{"formula": "CuScS2", "sg": "No. 12", "xc": "DFT (r2SCAN)", "mean phonon frequency ⟨ω⟩ for Cu atoms [cm-1]": 119, "mean phonon frequency ⟨ω⟩ for Sc atoms [cm-1]": 203, "mean phonon frequency ⟨ω⟩ for S atoms [cm-1]": 258}
{"formula": "Mg6ZnMnO8", "sg": "No. 123", "xc": "r2SCAN+U", "remark": "without LO-TO splitting", "highest phonon wavenumber at q = 0 (without LO–TO splitting) [cm-1]": 617}
{"formula": "Ca2(Se2O5)(SeO3)", "sg": "P-1", "xc": "DFT (r2SCAN)", "average on-site harmonic force constant for calcium [N/m]": 117, "average on-site harmonic force constant for selenium [N/m]": 551, "average on-site harmonic force constant for oxygen [N/m]": 226}
{"formula": "monoclinic CsSnCl3", "sg": "P21/c", "xc": "r2SCAN and r2SCAN+rVV10", "static k value": 8.0}